Simulation summary

3C-SiC (F-43m), Co on Si's site, charge +1; HSE (remark: from a small supercell, whose images affect the defect strongly); isotropic on-site force constant of Co: 22.7 eV/Å²
diamond cubic Si (Fd-3m), Co on Si's site, neutral, 1 unpaired electron; HSE (remark: rough, as its electronic state depends on the k-points); on-site spring constant k_min of cobalt in the most compliant direction: 9.4 eV/Å²; middle eigenvalue of the on-site force-constant matrix of Co: 9.4 eV/Å²; on-site spring constant k_max of cobalt in the direction of greatest stiffness: 12.5 eV/Å²